F on O's site in amorphous InGaZnO4 (cooled at 270 K/ps), at an O site originally bonded to Ga at 1.83 Å, Zn at 2.02 Å, In at 2.14 Å, In at 2.21 Å; HSE06 (relaxed in HSE06) (remark: a learned potential made the glass; not checked against measurements; one site in one model; includes a lasting rearrangement of the glass); (1+/1-) thermodynamic transition level below the conduction band edge -0.58 eV
peroxide defect (q = +2) formed by hole self-trapping in amorphous In-Ga oxide with In:Ga = 1:2, within a few Å of an O site at E$_V$, initial d(O–In) = 2.02, 2.08, 2.12 Å; DD-PBE0 (remark: a learned potential made the glass; not checked against measurements, and a related check on crystals missed; one site in one model); (2+/0) thermodynamic transition level below the conduction band edge 2.37 eV; (2+/0) thermodynamic transition level above the valence band edge 1.63 eV
nitrogen incorporated in place of oxygen in an amorphous Ga-Zn-O network (Ga-to-Zn ratio of 2 to 1), on a host O site, original nearest neighbours Ga (1.85 Å), Ga (2.03 Å), Zn (2.12 Å) and Zn (2.15 Å); HISS (remark: a learned potential made the glass; not checked against measurements, and a related check on crystals missed; a single hole may be bound too weakly; one site in one model; includes a lasting rearrangement of the glass); (1+/0) thermodynamic transition level below the conduction band edge 1.62 eV; (1+/0) thermodynamic transition level above the valence band edge 2.18 eV
single F-for-O substitution in an amorphous oxide with cation composition In:Ga:Zn = 2:3:1, on a host O site, original nearest neighbours Ga (1.87 Å), Ga (2.04 Å), In (2.26 Å) and In (2.41 Å); HISS (remark: a learned potential made the glass; not checked against measurements; one site in one model; may include the glass's own relaxation); (1+/1-) thermodynamic transition level below the conduction band edge -0.56 eV
an interstitial O2 molecule in amorphous In-Ga-Zn oxide (In:Ga:Zn = 1:3:2), at a site beside a void where it rests at charge 0 as a triplet O2 molecule, with O bonded to no metal, and O bonded to no metal; r²SCAN (remark: a learned potential made the glass; not checked against measurements, and a related check on crystals missed; one site in one model); (0/2-) thermodynamic transition level below the conduction band edge 0.52 eV; (0/1-) thermodynamic transition level below the conduction band edge 0.53 eV; (1-/2-) thermodynamic transition level below the conduction band edge 0.51 eV
self-trapped hole center in the peroxide configuration (q = +2) in amorphous In-Ga-Zn oxide (10:1:1 cation ratio), within a few Å of an O site at E$_V$, initial d(O–In) = 2.04, 2.06, 2.11 Å; r²SCAN (remark: a learned potential made the glass; not checked against measurements, and a related check on crystals missed; a single hole may be bound too weakly; one site in one model); (2+/1+) thermodynamic transition level below the conduction band edge 0.70 eV; (2+/1+) thermodynamic transition level above the valence band edge 0.34 eV
H at an interstitial site in amorphous Ga-Zn oxide (Ga:Zn = 1:1 at. ratio), structure 8, 162 atoms per cell; r²SCAN (remark: a learned potential made the glass; not checked against measurements; the RPA puts such levels lower in energy); (+1/-1) CTL below the CBM (minimum-energy site for each charge, hydridic H only at -1) -0.66 eV; (+1/-1) charge transition level below the conduction band minimum, between the most stable site of each charge state -0.66 eV
single N-for-O substitution in amorphous-phase In$_2$O$_3$, in place of an O atom that was bonded to four In atoms at 2.17, 2.18, 2.29 and 2.37 Å; DD-PBE0 (remark: a learned potential made the glass; not checked against measurements, and a related check on crystals missed; one site in one model); (1+/1-) thermodynamic transition level below the conduction band edge 0.07 eV; (1+/1-) thermodynamic transition level above the valence band edge 2.53 eV
an O vacancy in amorphous In-Ga-Zn oxide (In:Ga:Zn = 1:3:6), mean over 3 sites with 1 In + 1 Ga + 2 Zn around the O site; HSE (remark: a learned potential made the glass; not checked against measurements; the RPA puts such levels lower in energy; some of its traps are shallow in r2SCAN, and may ionise in a larger cell); (2+/0) thermodynamic transition level below the conduction band edge -0.16 eV; energy of the conduction band minimum relative to the (+2/0) transition level, after any downhill hop at each charge -0.29 eV
interstitial O$_2$ in amorphous InGaZnO_x (In:Ga:Zn = 2:1:2), adjacent to a void, where the charge 0 state is a triplet O$_2$ molecule with one O bound to Zn (2.44 Å) and one bound to no metal; r²SCAN (remark: a learned potential made the glass; not checked against measurements, and a related check on crystals missed; one site in one model; in a larger cell the conduction band may take its electrons; includes a lasting rearrangement of the glass); (0/2-) thermodynamic transition level below the conduction band edge 0.18 eV
O at an interstitial site in amorphous Ga-Zn oxide (Ga:Zn = 1:5 at. ratio), peroxo species when q = 0, r(O–Zn) = 2.03, 2.04 Å and, for the partner atom, r(O′–Zn) = 1.90, 2.16 Å; HISS (remark: a learned potential made the glass; not checked against measurements, and a related check on crystals missed; a single hole may be bound too weakly; one site in one model); (0/1-) thermodynamic transition level below the conduction band edge 1.70 eV; (1-/2-) thermodynamic transition level below the conduction band edge 1.81 eV; (0/1-) thermodynamic transition level above the valence band edge 1.70 eV; (1-/2-) thermodynamic transition level above the valence band edge 1.59 eV
nitrogen incorporated in place of oxygen in an amorphous Ga-Zn-O network (Ga-to-Zn ratio of 1 to 2), threefold O site in the pristine host, with Ga at 1.82 Å and Zn at 1.92 and 1.99 Å; HSE (remark: a learned potential made the glass; not checked against measurements, and a related check on crystals missed; a single hole may be bound too weakly; one site in one model); (1+/0) thermodynamic transition level below the conduction band edge 1.88 eV; (0/1-) thermodynamic transition level below the conduction band edge 0.83 eV; (1+/0) thermodynamic transition level above the valence band edge 0.89 eV; (0/1-) thermodynamic transition level above the valence band edge 1.94 eV
vacant O site in amorphous In–Ga–Zn oxide (In:Ga:Zn = 4:1:1), structure 6, 174 atoms per cell; r²SCAN (remark: a learned potential made the glass; not checked against measurements; the RPA puts such levels lower in energy); (+2/0) charge transition level below the conduction band minimum, between the most stable site of each charge state -0.48 eV
N on O's site in amorphous In-Ga-Zn oxide (In:Ga:Zn = 4:2:3), at an O site originally bonded to In at 2.05 Å, In at 2.10 Å, In at 2.11 Å; HISS (remark: a learned potential made the glass; not checked against measurements, and a related check on crystals missed; one site in one model); (1+/1-) thermodynamic transition level below the conduction band edge 1.00 eV; (1+/1-) thermodynamic transition level above the valence band edge 2.32 eV
chlorine incorporated in place of oxygen in an amorphous Ga-Zn-O network (Ga-to-Zn ratio of 5 to 1), O site, d(Ga–O) = 1.83, 1.84, 1.92 Å in the defect-free cell; HSE (remark: a learned potential made the glass; not checked against measurements; one site in one model; the ion has left its site, so it's more like an interstitial near a neutral vacancy); (1+/1-) thermodynamic transition level below the conduction band edge -0.20 eV
interstitial O in amorphous In-Ga-Zn oxide (In:Ga:Zn = 3:2:1), at a site where it rests at charge 0 as a peroxide ion, with O bonded to Ga at 1.94 Å, Ga at 2.00 Å, and O bonded to Zn at 1.97 Å, Zn at 2.35 Å; DD-PBE0 (remark: a learned potential made the glass; not checked against measurements, and a related check on crystals missed; a single hole may be bound too weakly; one site in one model); (0/1-) thermodynamic transition level below the conduction band edge 1.07 eV; (1-/2-) thermodynamic transition level below the conduction band edge 1.38 eV; (0/1-) thermodynamic transition level above the valence band edge 2.32 eV; (1-/2-) thermodynamic transition level above the valence band edge 2.01 eV
single N-for-O substitution in an amorphous oxide with cation composition In:Ga:Zn = 3:1:1, site average; HSE (remark: a learned potential made the glass; not checked against measurements, and a related check on crystals missed; the RPA puts such levels lower in energy); (1+/1-) thermodynamic transition level below the conduction band edge 0.51 eV
interstitial H in amorphous In-Ga-Zn oxide (In:Ga:Zn = 2:1:1), mean over samples; DD-PBE0 (remark: a learned potential made the glass; not checked against measurements; some of its traps are shallow in r2SCAN, and may ionise in a larger cell); (+1/-1) charge transition level below the conduction band minimum, between the most stable site of each charge state -0.32 eV
interstitial H in amorphous In-Zn oxide (In:Zn = 1:1), 162-atom sample no. 4; HSE (remark: a learned potential made the glass; not checked against measurements; the RPA puts such levels lower in energy; corrected for the glass's own relaxation); (+1/-1) CTL below the CBM (minimum-energy site for each charge, hydridic H only at -1) -1.21 eV; (+1/-1) charge transition level below the conduction band minimum, between the most stable site of each charge state -0.73 eV
single N-for-O substitution in an amorphous oxide with cation composition In:Ga:Zn = 5:1:6, O site originally coordinated by two Zn at 1.90 and 1.93 Å and one In at 2.09 Å; DD-PBE0 (remark: a learned potential made the glass; not checked against measurements, and a related check on crystals missed; a single hole may be bound too weakly; one site in one model); (1+/0) thermodynamic transition level below the conduction band edge 1.12 eV; (0/1-) thermodynamic transition level below the conduction band edge 0.83 eV; (1+/0) thermodynamic transition level above the valence band edge 1.84 eV; (0/1-) thermodynamic transition level above the valence band edge 2.13 eV
single N-for-O substitution in an amorphous oxide with cation composition In:Ga:Zn = 1:4:1, site average; HISS (remark: a learned potential made the glass; not checked against measurements, and a related check on crystals missed; a single hole may be bound too weakly); (1+/0) thermodynamic transition level below the conduction band edge 1.57 eV; (0/1-) thermodynamic transition level below the conduction band edge 1.39 eV; (1+/0) thermodynamic transition level above the valence band edge 2.35 eV; (0/1-) thermodynamic transition level above the valence band edge 2.53 eV
peroxide defect (q = +2) formed by hole self-trapping in amorphous In-Ga oxide with In:Ga = 3:1, within a few Å of an O site at E$_V$, initially d(O–Ga) = 1.90 Å and d(O–In) = 2.13, 2.18 Å; r²SCAN (remark: a learned potential made the glass; not checked against measurements, and a related check on crystals missed; one site in one model; includes a lasting rearrangement of the glass); (2+/0) thermodynamic transition level below the conduction band edge 1.06 eV; (2+/0) thermodynamic transition level above the valence band edge 0.26 eV
interstitial oxygen in amorphous indium gallium zinc oxide (In:Ga:Zn = 1:2:1), site average; HISS (remark: a learned potential made the glass; not checked against measurements, and a related check on crystals missed); (0/2-) thermodynamic transition level below the conduction band edge 1.55 eV; (0/2-) thermodynamic transition level above the valence band edge 2.13 eV
interstitial O in amorphous In-Ga-Zn oxide (In:Ga:Zn = 1:1:4), at a site where it rests at charge 0 as a peroxide ion, with O bonded to Zn at 1.94 Å, Zn at 2.02 Å, Zn at 2.26 Å, and O bonded to In at 2.11 Å, In at 2.19 Å; HSE (remark: a learned potential made the glass; not checked against measurements, and a related check on crystals missed; a single hole may be bound too weakly; one site in one model); (0/1-) thermodynamic transition level below the conduction band edge -0.06 eV; (1-/2-) thermodynamic transition level below the conduction band edge 1.60 eV; (0/1-) thermodynamic transition level above the valence band edge 2.42 eV; (1-/2-) thermodynamic transition level above the valence band edge 0.75 eV